Computed values

reaction Mo(PhEt)2* → Mo(cyclo[C(CHCH3)CHCHCHCHCH])(PhEt)* + H* on Mo(321), PhEt: ethylbenzene by RPBE//rev-vdW-DF2 (remark: an adsorbate's ring lies on the surface, and has nearly left its metal) => forward activation barrier from the adsorbed reactant 0.77 eV
reaction CH3OH* → CH3* + OH* on Ir(211) precovered with 1.6 hfac per nm², 1.82 nm² cell, hfac: hexafluoroacetylacetonate by rev-vdW-DF2 (remark: this method missed its lab check on clean surfaces' barriers) => forward activation barrier from the adsorbed reactant 1.65 eV, reverse reaction barrier with respect to separately adsorbed products 2.23 eV
cyclo[CH2CH2CH2CHCH]* → cyclo[CH2CH2CHCHCH]* + H* on the Si-terminated ZrSi2(021) surface (axes c < a < b) by optB88-vdW//rev-vdW-DF2 (remark: the same calculation in rev-vdW-DF2 missed its lab check) => forward activation barrier from the adsorbed reactant 1.12 eV, E_TS − E(gas-phase reactant) -0.17 eV
elementary step HCOOH* + * → COOH* + H* on Co(0001) by r²SCAN+rVV10//rev-vdW-DF2 (remark: the same calculation in rev-vdW-DF2 missed its lab check; the barrier may be far too high, as the path may not begin at the reactant's lowest pose; the saddle is mainly another motion than the bond's breaking) => forward activation barrier from the adsorbed reactant 0.27 eV, E_TS − E(gas-phase reactant) -0.52 eV
elementary step Al(CH3CH(CH2)CH3)3(ads) → Al(CH3CH(CH2)CH3)2(ads) + CH3CH(CH2)CH3(ads) on Cl-precovered Al3Sc(111) (mixed Al–Sc termination, 6.9 Cl nm⁻²), 2.03 nm² cell by rev-vdW-DF2 (remark: this method missed its lab check on clean surfaces' barriers; the layer rearranges into a higher form than its reference, and a lower one may exist) => forward activation barrier from the adsorbed reactant 0.80 eV
splitting of adsorbed SiBrCl3 into adsorbed SiBrCl2 and one chlorine adatom on the silicon-terminated (210) face of HfSi (axis lengths b < c < a) by RPBE//rev-vdW-DF2 (remark: the reactant is unbound in this method, so this means little) => forward activation barrier from the adsorbed reactant 0.54 eV
reaction Ni(CH2CHCH2)(Cp)* → Ni(CH2CHCH)(Cp)* + H* on Ni-terminated δ-Ni2Si(100) (axes b < a < c) precovered with 4.8 I per nm², 1.05 nm² cell by rev-vdW-DF2 (remark: this method missed its lab check on clean surfaces' barriers; the barrier may be too high, as the path starts above the reactants' lowest state; the layer rearranges into a higher form than its reference, and a lower one may exist) => forward activation barrier from the adsorbed reactant 1.28 eV, E_TS − E(gas-phase reactant) 0.44 eV
CH3C(O)CHC(CH2)O* → CH3CCHC(CH2)O* + O* on θ-CuAl2(101) (Al/Cu-terminated) by rev-vdW-DF2 (remark: this method missed its lab check) => forward activation barrier from the adsorbed reactant 0.59 eV
elementary step CH3CH2I* ⟶ CH3CHI* + H* on a Ru(0001) surface precovered with trimethylenemethane, C(CH2)3, at 2.9 nm⁻², 1.02 nm² cell, tmm: trimethylenemethane by RPBE//rev-vdW-DF2 (remark: further bonds break past the saddle; the reactant is unbound in this method, so this means little) => forward activation barrier from the adsorbed reactant 2.99 eV
the reaction cyclo[CCCCHCH]* → CCHCHCC* on Al-terminated D023-ZrAl3(110) by RPBE//rev-vdW-DF2 => forward activation barrier from the adsorbed reactant 0.90 eV
SiCl3I(ads) → SiCl2I(ads) + Cl(ads) on tetragonal MoSi2(110) (Mo/Si termination) by RPBE//rev-vdW-DF2 (remark: the barrier may be too low, as DFT didn't follow the whole path) => forward activation barrier from the adsorbed reactant 0.31 eV, E_TS − E(gas-phase reactant) -0.45 eV
CH3CH2CH2CH3* → CH3CH2CH2CH2* + H* on Co/Si-terminated CoSi2(110) by r²SCAN+rVV10//rev-vdW-DF2 (remark: the same calculation in rev-vdW-DF2 missed its lab check) => forward activation barrier from the adsorbed reactant 1.03 eV, E_TS − E(gas-phase reactant) 0.52 eV
dissociation of adsorbed SiBrI into SiI* and Br* on Si-terminated Mo5Si3(110) by r²SCAN+rVV10//rev-vdW-DF2 (remark: the same calculation in rev-vdW-DF2 missed its lab check) => forward activation barrier from the adsorbed reactant 0.66 eV
Ti(CH3)Cl* → Ti(CH3)* + Cl* on Si/Ti-terminated Ti5Si3(0001) by rev-vdW-DF2 (remark: this method missed its lab check; the program warned about an electronic state) => forward activation barrier from the adsorbed reactant 0.41 eV
the reaction AlClI* → AlCl* + I* on Al/Cu-terminated η2-CuAl(001) (axes b < c < a) by rev-vdW-DF2 (remark: this method missed its lab check) => forward activation barrier from the adsorbed reactant 0.25 eV
the reaction Ru(PF3)2* → Ru(PF3)* + PF3* on Ru/Si-terminated CsCl-type RuSi(110) precovered with 6.2 P per nm², 0.97 nm² cell by RPBE//rev-vdW-DF2 (remark: the surface itself rearranges; the layer rearranges into a higher form than its reference, and a lower one may exist) => forward activation barrier from the adsorbed reactant 0.94 eV, reverse reaction barrier with respect to separately adsorbed products 0.51 eV
reaction Al(CH3CH(CH2)CH3)2(Cp)* → Al(CH3CH(CH2)CH3)2* + (Cp)* on Al-terminated NiAl(100) by optB88-vdW//rev-vdW-DF2 (remark: the same calculation in rev-vdW-DF2 missed its lab check; a bond is so stretched that an adsorbate may be little more than its pieces; an adsorbate's ring lies on the surface, and has nearly left its metal; the barrier may be far too high, as the path may not begin at the reactant's lowest pose; the path may not begin at the reactant's pose) => forward activation barrier from the adsorbed reactant 1.33 eV
ring opening of adsorbed cyclo[C(CH)CHCHCHCH] to adsorbed CHCHCHCHCCH on the mixed Hf/N-terminated HfN(100) surface by r²SCAN+rVV10//rev-vdW-DF2 (remark: the same calculation in rev-vdW-DF2 missed its lab check) => forward activation barrier from the adsorbed reactant 1.51 eV
elementary step SiHCl3* → SiCl3* + H* on CoSi(100) (Co/Si termination, Si precoverage 13.7 nm⁻²), 1.17 nm² cell by rev-vdW-DF2 (remark: this method missed its lab check on clean surfaces' barriers) => forward activation barrier from the adsorbed reactant 0.67 eV, E_TS − E(gas-phase reactant) 0.23 eV
the reaction Si2H6* → 2 SiH3* on Si-terminated TaSi2(10-12) precovered with 15.7 F per nm², 1.53 nm² cell by RPBE//rev-vdW-DF2 (remark: the surface itself rearranges; the layer rearranges into a lower form than its reference; it may split as it lands; the layer has a lower arrangement that the search missed; the barrier may be too high, as the path starts above the reactants' lowest state; counts from the reactant's rearranged layer; the top may be too high, as its layer is in a higher form than the reactant's; the search may have missed a lower arrangement of the layer; may include a further rebuilding of the surface; a lower path, on which other bonds change too, may exist; the reactant is unbound in this method, so this means little) => forward activation barrier from the adsorbed reactant 2.18 eV
dissociation step N2H4(ad) → 2 NH2(ad) on Rh(211) initially covered with 1.7 × 10¹⁴ acac per cm², 1.78 nm² cell, acac: acetylacetonate by rev-vdW-DF2 (remark: this method missed its lab check on clean surfaces' barriers) => forward activation barrier from the adsorbed reactant 0.50 eV, reverse reaction barrier with respect to separately adsorbed products 2.39 eV
the reaction SiCl3N(CH3)2* → N(CH3)2* + SiCl3* on Ni/Si-terminated NiSi(010) (axes b < a < c) by rev-vdW-DF2 (remark: this method missed its lab check; a lower path, on which other bonds change too, may exist; only an estimate, as no saddle converged) => forward activation barrier from the adsorbed reactant 0.30 eV, E_TS − E(gas-phase reactant) -0.37 eV
SiHI2* → SiI2* + H* on the Si/Ti-terminated C54-TiSi2(131) surface (lattice parameters a < b < c) by r²SCAN+rVV10//rev-vdW-DF2 (remark: the same calculation in rev-vdW-DF2 missed its lab check; a lower path, on which other bonds change too, may exist) => forward activation barrier from the adsorbed reactant 1.27 eV
TiBr3–Br bond-breaking step TiBr4* → TiBr3* + Br* on Al-terminated Al3Ti(110) with 3.6 CH3CH(CH2)CH3 nm⁻² preadsorbed, 1.4 nm² cell by optB88-vdW//rev-vdW-DF2 (remark: the same calculation in rev-vdW-DF2 missed its lab check on clean surfaces' barriers; the program warned about an electronic state; an adsorbed state may be short-lived; the layer rearranges into a higher form than its reference, and a lower one may exist) => forward activation barrier from the adsorbed reactant 1.28 eV